Computed values

Task: estimate the LAK with a full core hole on r2SCAN geometries result for an O atom (neighbours In at 2.03 Å (which has 5 O), In at 2.13 Å (5 O), In at 2.20 Å (6 O); 2.76 Å from the defect) at an O vacancy (charge +2; the missing O was bonded to 1 In and 1 Ga; nearest metals In at 2.3 Å, Zn at 2.9 Å, Ga at 3.1 Å, In at 3.2 Å and In at 3.3 Å) in a-InGaZnO4 cooled at a rate of 3 × 10¹² K/s (1 eV broadening, energy scale calibrated to ZnO's measured peak) (remark: such values missed their lab check; a learned potential made the glass; includes a lasting rearrangement of the glass).
Answer: energy position of peak 5 of 5 in the O K-edge X-ray absorption near-edge structure 545.7 eV

Q: What does r2SCAN with a full core hole give for an O atom (neighbours Ga at 1.77 Å (which has 3 O), Zn at 1.96 Å (4 O), Zn at 2.02 Å (4 O); 1.86 Å from the defect) at an O vacancy (charge +2; the missing O was bonded to 1 Ga and 2 Zn; nearest metals Zn at 2.0 Å, Ga at 2.0 Å, Zn at 2.5 Å, Zn at 3.2 Å and Ga at 3.2 Å) in a-GaZnO (Ga:Zn = 1:5) (1 eV broadening, energy scale calibrated to ZnO's measured peak) (remark: such values missed their lab check; a learned potential made the glass)?
A: The energy position of peak 5 of 5 in the O K-edge X-ray absorption near-edge structure is 546.2 eV.

Task: estimate the r2SCAN with half a core hole result for an O atom (neighbours Ga at 1.86 Å (which has 4 O), Ga at 1.86 Å (4 O), In at 2.19 Å (5 O); 3.72 Å from the defect) at an O vacancy (charge 0; the missing O was bonded to 1 In and 2 Ga; nearest metals Ga at 1.6 Å, In at 1.7 Å, Ga at 1.9 Å, Ga at 3.0 Å and Ga at 3.4 Å) in amorphous In-Ga oxide (In:Ga = 1:2) (1 eV broadening, energy scale calibrated to ZnO's measured peak) (remark: such values missed their lab check; a learned potential made the glass).
Answer: energy position of peak 5 of 5 in the O K-edge X-ray absorption near-edge structure 545.7 eV

Task: estimate the r2SCAN with half a core hole result for an O atom (neighbours In at 2.09 Å (which has 5 O), In at 2.09 Å (5 O), Zn at 2.17 Å (5 O), In at 2.39 Å (7 O)) in amorphous phase of In-Ga-Zn-O with 3:2:1 cation stoichiometry (defect-free, quenched sample 6, 1 eV broadening, energy scale calibrated to ZnO's measured peak) (remark: such values missed their lab check; a learned potential made the glass).
Answer: energy position of peak 5 of 5 in the O K-edge X-ray absorption near-edge structure 545.7 eV

Task: estimate the LAK with a full core hole on r2SCAN geometries result for an O atom (neighbours Ga at 1.97 Å (which has 5 O), Ga at 1.99 Å (6 O), In at 2.16 Å (6 O), In at 2.17 Å (6 O)) in amorphous In-Ga-Zn oxide (In:Ga:Zn = 1:4:1) (defect-free, quenched sample 4, 1 eV broadening, energy scale calibrated to ZnO's measured peak) (remark: such values missed their lab check; a learned potential made the glass).
Answer: energy position of peak 5 of 5 in the O K-edge X-ray absorption near-edge structure 545.8 eV